First-principles data

DFT (r2SCAN) gives Si dangling bond with two Si and one O back bonds near the interface of Si(001) with a HfO2/SiO2 stack (0.5 Å into the Si from interface 4, the lower (001) face of Si against SiO2, Fermi level at the VBM of Si, against H2 molecules) (remark: one site in one model; not checked against measurements) a formation energy from the H-passivated site (charge +1) of 1.35 eV, a formation energy from the H-passivated site (charge 0) of 1.32 eV and a formation energy from the H-passivated site (charge -1) of 2.16 eV. DFT (r2SCAN) gives a Si dangling bond bonded to two O atoms and one Si atom near the interface between SiO2 and Si(111) (1.4 Å into the amorphous SiO2 from interface 1, EF at the VBM of Si, vs. H2 molecules) (remark: one site in one model; not checked against measurements) a formation energy from the H-passivated site (charge +1) of 1.18 eV and a formation energy from the H-passivated site (charge 0) of 1.50 eV. HISS predicts that a near-interface As dangling bond backed by Al, Ga and In (one each) in an Al2O3 on As-terminated In0.5Ga0.5As(001) stack (1.1 Å into the In0.5Ga0.5As from interface 1, the upper As-terminated (001) face of In0.5Ga0.5As against Al2O3, Fermi level at the VBM of In0.5Ga0.5As, against H2 molecules) (remark: one site in one model; not checked against measurements) has a formation energy from the H-passivated site (charge +1) of -0.07 eV, a formation energy from the H-passivated site (charge 0) of 0.61 eV and a formation energy from the H-passivated site (charge -1) of 1.38 eV. DFT (r2SCAN) gives a Pb-type Ge dangling bond (•Ge≡Ge3) near the interface between Ge(001) and nitrided GeO2 (Fermi level at the VBM of Ge, H2 molecules as reference, 0.9 Å into Ge from interface 1) (remark: one site in one model; not checked against measurements) a formation energy from the H-passivated site (charge 0) of 0.71 eV and a formation energy from the H-passivated site (charge -1) of 0.53 eV. DFT (r2SCAN) predicts that a Si DB with three C nearest neighbours near the interface of SiO2/4H-SiC, polar faces (0.8 Å into the 4H-SiC from interface 1, the Si face, (0001), of 4H-SiC against SiO2, Fermi level at the VBM of 4H-SiC, against H2 molecules) (remark: one site in one model; not checked against measurements) has a formation energy from the H-passivated site (charge +1) of 0.04 eV, a formation energy from the H-passivated site (charge 0) of 1.31 eV and a formation energy from the H-passivated site (charge -1) of 3.98 eV.